Formula & Symmetry & Theory & Calculated band gap [eV] & lab value \\
\hline
zinc-blende gallium mononitride & #216 & PBEsol & 1.72 & band gap = 3.3 eV (zincblende, 0 K, direct) \\
ordered Ge0.25Si0.75O2 & #156 & HSE06@PBE & 6.66 & - \\